Computed values

A pair made of a missing O atom and Mg substituting for Al in rhombohedral AlLaO₃ (charge +1, atom: Mg with 5 O at 1.90 to 1.97 Å, part of the defect) was studied in r2SCAN, where its Bader charge of Mg (ground state) equals 1.64 e. Mg substituting for Al in Al₂Au (space group Fm3̄m) was studied in r2SCAN, where its Bader charge of Mg equals 1.59 e, its magnetic moment of Mg equals 0 μB, its relaxation volume equals 4.6 Å³, its shortest Mg-Au distance equals 2.67 Å and its shortest Mg-Al distance equals 3.02 Å. Within r2SCAN, Mg on Mo's site in MoP (space group P-6m2) is found to have a Bader charge of Mg of 1.66 e, a magnetic moment of Mg of 0 μB, a relaxation volume of 5.3 Å³, a shortest Mg-P distance of 2.54 Å and a shortest Mg-Mo distance of 3.17 Å. Within r2SCAN, a pair made of a missing O atom and Ga substituting for Mg in MgO (defect charge of -1) (remark: leaves out electrons in basins with no nucleus) is found to have a Bader charge of Mg (mean over 2 atoms 4.4 Å from the defect's centre) of 1.67 e and a Bader charge of Mg (one atom 5.4 Å from the defect's centre) of 1.66 e.